Simulation summary

At the HSE06+rVV10 on r2SCAN+rVV10 geometries level, single Au atom on freestanding monolayer h-BN with a tetravacancy (one N and its three nearest neighbours missing) (where it lands, in a periodic sheet of 68 atoms) shows a highest occupied molecular orbital (HOMO) energy with respect to the vacuum on the atom's side of the sheet of -6.60 eV and a LUMO energy relative to the vacuum level on the atom's side of -4.89 eV.
According to HSE06+rVV10 on r2SCAN+rVV10 geometries, single Na atom on freestanding 1H-phase MoS₂ monolayer with two S vacancies on opposite faces at nearest sites (where it lands, in a periodic sheet of 79 atoms) has a highest occupied molecular orbital (HOMO) energy with respect to the vacuum on the atom's side of the sheet of -5.22 eV and a LUMO energy relative to the vacuum level on the atom's side of -4.01 eV.
According to r2SCAN+rVV10, free-standing monolayer 1H-WSe2 with O in place of one Se of the upper face (in a periodic sheet of 81 atoms) has a highest filled level relative to the vacuum (upper face) of -5.39 eV and a lowest empty level relative to the vacuum (upper face) of -3.72 eV.
According to HSE06+rVV10 on r2SCAN+rVV10 geometries, one Mo atom on free-standing monolayer 1H-MoS2 with a 21.8° tilt boundary of pentagons and heptagons, with Mo-Mo bonds (where it lands, in a periodic sheet of 120 atoms) (remark: the cell has a second, opposite boundary) has a highest occupied molecular orbital (HOMO) energy with respect to the vacuum on the atom's side of the sheet of -5.72 eV and a LUMO energy relative to the vacuum level on the atom's side of -5.00 eV.
According to r2SCAN+rVV10, single Zn atom on free-standing monolayer 1H-WS₂ with a single W vacancy (where it lands, in a periodic sheet of 80 atoms) has a highest occupied molecular orbital (HOMO) energy with respect to the vacuum on the atom's side of the sheet of -5.58 eV and a LUMO energy relative to the vacuum level on the atom's side of -5.23 eV.
According to r2SCAN+rVV10, one W atom on a free-standing trigonal-prismatic (1H) WS₂ monolayer with two adjacent S top-bottom pairs missing (where it lands, in a periodic sheet of 77 atoms) has a highest occupied molecular orbital (HOMO) energy with respect to the vacuum on the atom's side of the sheet of -5.26 eV and a LUMO energy relative to the vacuum level on the atom's side of -4.45 eV.
At the r2SCAN+rVV10 level, single Cd atom on freestanding h-BN monolayer with a 21.8° tilt grain boundary of pentagon-heptagon (5-7) pairs containing B-B bonds (where it lands from above, in a periodic sheet of 96 atoms) (remark: the cell has a second, opposite boundary) shows a highest occupied molecular orbital (HOMO) energy with respect to the vacuum on the atom's side of the sheet of -5.43 eV and a LUMO energy relative to the vacuum level on the atom's side of -2.31 eV.
At the HSE06+rVV10 on r2SCAN+rVV10 geometries level, free-standing monolayer 1H-MoTe2 with one Te vacancy in the upper face (in a periodic sheet of 62 atoms) shows a highest filled level relative to the vacuum (upper face) of -5.35 eV and a lowest empty level relative to the vacuum (upper face) of -3.97 eV.
According to HSE06+rVV10 on r2SCAN+rVV10 geometries, a single Pt atom on freestanding monolayer h-BN with a single B vacancy whose 3 rim atoms are exchanged for O (where it lands, in a periodic sheet of 71 atoms) has a highest occupied molecular orbital (HOMO) energy with respect to the vacuum on the atom's side of the sheet of -5.83 eV and a LUMO energy relative to the vacuum level on the atom's side of -2.87 eV.
According to HSE06+rVV10 on r2SCAN+rVV10 geometries, one Pt adatom on free-standing monolayer 1H-MoS₂ with one Mo replaced by Nb (where it lands, in a periodic sheet of 81 atoms) has a highest occupied molecular orbital (HOMO) energy with respect to the vacuum on the atom's side of the sheet of -6.11 eV and a LUMO energy relative to the vacuum level on the atom's side of -5.49 eV.
At the HSE06+rVV10 on r2SCAN+rVV10 geometries level, a lone molybdenum (Mo) atom on free-standing monolayer h-BN with an isolated B vacancy, lattice stretched 6% in both in-plane directions (where it lands, in a periodic sheet of 71 atoms) shows a highest occupied molecular orbital (HOMO) energy with respect to the vacuum on the atom's side of the sheet of -5.22 eV and a LUMO energy relative to the vacuum level on the atom's side of -1.99 eV.
At the r2SCAN+rVV10 level, single Mn atom on freestanding 1T-SnS₂ monolayer with one S vacancy in the top S layer (where it lands from above, in a periodic sheet of 47 atoms) shows a highest occupied molecular orbital (HOMO) energy with respect to the vacuum on the atom's side of the sheet of -5.53 eV and a LUMO energy relative to the vacuum level on the atom's side of -4.84 eV.
At the r2SCAN+rVV10 level, one Al atom on free-standing monolayer 1H-MoS₂ with O substituting both S atoms of one column (where it lands, in a periodic sheet of 81 atoms) (remark: the spin state depends on the k-mesh) shows a highest occupied molecular orbital (HOMO) energy with respect to the vacuum on the atom's side of the sheet of -4.47 eV and a LUMO energy relative to the vacuum level on the atom's side of -4.37 eV.
At the HSE06+rVV10 on r2SCAN+rVV10 geometries level, one Rh atom on free-standing monolayer 1H-MoS₂ with O substituting both S atoms of one column (where it lands, in a periodic sheet of 81 atoms) shows a highest occupied molecular orbital (HOMO) energy with respect to the vacuum on the atom's side of the sheet of -5.54 eV and a LUMO energy relative to the vacuum level on the atom's side of -4.14 eV.
According to r2SCAN+rVV10, one Ir atom on defect-free freestanding single-layer 1H-WS₂ (where it lands, in a periodic sheet of 81 atoms) has a highest occupied molecular orbital (HOMO) energy with respect to the vacuum on the atom's side of the sheet of -5.26 eV and a LUMO energy relative to the vacuum level on the atom's side of -4.90 eV.
According to HSE06+rVV10 on r2SCAN+rVV10 geometries, Cu single atom on defective free-standing 1H-MoSe₂ monolayer with a four-atom vacancy (1 Mo + 3 neighbouring Se) cut from the upper side (where it lands from above, in a periodic sheet of 77 atoms) has a highest occupied molecular orbital (HOMO) energy with respect to the vacuum on the atom's side of the sheet of -5.57 eV and a LUMO energy relative to the vacuum level on the atom's side of -4.86 eV.
At the HSE06+rVV10 on r2SCAN+rVV10 geometries level, one Mn atom on free-standing monolayer 1H-WS2 with two neighbouring S vacancies in the upper face (where it lands from above, in a periodic sheet of 79 atoms) shows a highest occupied molecular orbital (HOMO) energy with respect to the vacuum on the atom's side of the sheet of -5.72 eV and a LUMO energy relative to the vacuum level on the atom's side of -4.18 eV.
According to r2SCAN+rVV10, one Al atom on a perfect, vacancy-free 1T-HfS₂ ML sheet (freestanding) (where it lands, in a periodic sheet of 48 atoms) (remark: the spin state depends on the k-mesh) has a highest occupied molecular orbital (HOMO) energy with respect to the vacuum on the atom's side of the sheet of -5.00 eV and a LUMO energy relative to the vacuum level on the atom's side of -4.93 eV.
According to r2SCAN+rVV10, one Ag atom adsorbed on 6% biaxially tensile-strained free-standing pristine monolayer h-BN (where it lands, in a periodic sheet of 72 atoms) has a highest occupied molecular orbital (HOMO) energy with respect to the vacuum on the atom's side of the sheet of -4.49 eV and a LUMO energy relative to the vacuum level on the atom's side of -3.26 eV.
At the r2SCAN+rVV10 level, a single Hf adatom on free-standing monolayer h-BN with an H-terminated six-atom ring vacancy (6 rim atoms, one H each) (where it lands, in a periodic sheet of 72 atoms) shows a highest occupied molecular orbital (HOMO) energy with respect to the vacuum on the atom's side of the sheet of -3.84 eV and a LUMO energy relative to the vacuum level on the atom's side of -2.53 eV.
At the r2SCAN+rVV10 level, one V atom on free-standing monolayer 1H-WS2 with two S vacancies, one in each face and as close as they can be (where it lands, in a periodic sheet of 79 atoms) shows a highest occupied molecular orbital (HOMO) energy with respect to the vacuum on the atom's side of the sheet of -5.28 eV and a LUMO energy relative to the vacuum level on the atom's side of -4.13 eV.
According to HSE06+rVV10 on r2SCAN+rVV10 geometries, one Re atom on free-standing monolayer h-BN with a four-atom hole (one N and its three neighbours) (where it lands, in a periodic sheet of 68 atoms) has a highest occupied molecular orbital (HOMO) energy with respect to the vacuum on the atom's side of the sheet of -6.32 eV and a LUMO energy relative to the vacuum level on the atom's side of -5.45 eV.
At the HSE06+rVV10 on r2SCAN+rVV10 geometries level, single Rh atom on freestanding 1H-phase MoTe₂ monolayer with two Te vacancies on opposite faces at nearest sites (where it lands, in a periodic sheet of 61 atoms) shows a highest occupied molecular orbital (HOMO) energy with respect to the vacuum on the atom's side of the sheet of -5.23 eV and a LUMO energy relative to the vacuum level on the atom's side of -3.83 eV.
According to r2SCAN+rVV10, one Mg atom on free-standing monolayer 1T-SnS2 with one S vacancy in the upper face (where it lands from above, in a periodic sheet of 47 atoms) has a highest occupied molecular orbital (HOMO) energy with respect to the vacuum on the atom's side of the sheet of -5.64 eV and a LUMO energy relative to the vacuum level on the atom's side of -4.68 eV.